Simulation summary

## Zr3CN [R3m]
GGA-PBEsol results
remark: doubtful: it includes the strain energy of another functional's geometry
ΔEf: -1.21 eV atom⁻¹

## trigonal CrMoN2 [P-3m1, #164]
MACE-MPA-0 (machine-learned potential) results
ΔEf: -0.44 eV atom⁻¹

## PtSSe, 2D sheet
PBE+D3(BJ) results
ΔEf: -0.25 eV atom⁻¹

## trigonal TiSnSe2S2 [P3m1, #156], 2:2 superlattice
SevenNet-l3i5+D3(BJ) (machine-learned potential) results
ΔEf: -0.82 eV atom⁻¹

## orthorhombic ordered TiSi0.5Ge0.5 [Pmmm, #47]
GGA-PBE results
ΔEf: -0.48 eV atom⁻¹

## HfZrN2 [P-6m2]
PET-OMAD-S (machine-learned potential) results
ΔEf: -1.93 eV atom⁻¹

## orthorhombic ordered Hg0.5Mg0.25Zn0.25Se0.5Te0.5 [Pmm2, #25], 1:1 superlattice
PBE+D3(BJ) results
remark: doubtful: it includes the strain energy of another functional's geometry
ΔEf: -0.40 eV atom⁻¹

## tetragonal ordered HfGe0.5Si0.5O4 [I-4, #82]
rSCAN results
remark: doubtful: it includes the strain energy of another functional's geometry
ΔEf: -3.19 eV atom⁻¹

## orthorhombic ordered Zr0.5Ti0.5Ge [Amm2, #38]
MS2 results
remark: doubtful: it includes the strain energy of another functional's geometry
ΔEf: -0.61 eV atom⁻¹

## hexagonal ordered Hf0.5Zr0.5MoN2 [P-6m2, #187], 2:2 superlattice
GGA-PBE results
ΔEf: -0.91 eV atom⁻¹

## InAlPSb [Pmm2]
GGA-PBE results
ΔEf: -0.21 eV atom⁻¹

## monoclinic HfZr2MoC4 [Cm, #8]
MACE-MPA-0 (machine-learned potential) results
ΔEf: -0.24 eV atom⁻¹

## Mg2AuAgZnCd [P3m1], 2 + 2 superlattice
PW91 results
remark: doubtful: it includes the strain energy of another functional's geometry
ΔEf: -0.26 eV atom⁻¹

## monoclinic Fe2CuPtNi4 [P2/m, #10], 2:2 superlattice
RPBE results
remark: doubtful: it includes the strain energy of another functional's geometry
ΔEf: -0.03 eV atom⁻¹

## epsilon-Co3N
MACE-MPA-0 (machine-learned potential) results
ΔEf: 0.04 eV atom⁻¹

## monoclinic ordered ScTa0.5Nb0.5O4 [P2, #3], 1:1 superlattice
GGA-PBE results
remark: doubtful: it includes the strain energy of another functional's geometry
ΔEf: -3.10 eV atom⁻¹